Simulation summary

A primary O recoil in InGaZnO$_{4}$ (IGZO) (layered, Ga/Zn-ordered structure, axes b < a < c, bonded to 3 In and 1 Zn, 182-atom cell at 0 K, kicked about 3° off [010], 43° from pointing at a bonded neighbour, on a line that passes 0.2 Å from the O atom 3.3 Å ahead) was studied in r²SCAN molecular dynamics (remark: this method missed its lab check in oxides; may be off, as a trajectory didn't conserve energy well; may depend on the k-points and the cell's size; from the kinematics of one head-on collision with a free atom), where its minimum incident Xe ion energy to transfer the threshold displacement energy (any surviving defect) equals 35.4 eV and its minimum incident electron energy to transfer the threshold displacement energy (any surviving defect) equals 91.7 keV.